Cu$_{8}$Cs$_{3}$Se$_{6}$ (C2/m), r2SCAN-optimized geometry with lattice parameters b < c < a by r²SCAN + Boltzmann transport with a constant relaxation time (remark: this method missed its lab check on Hall coefficients for a constant mean free path; the mean Hall coefficient's sign depends on the scattering that is assumed; so anisotropic that a polycrystal's value can lie far from the mean) → orientationally averaged weak-field ordinary Hall coefficient at 295 K -1.58 ×10⁻¹⁰ m³/C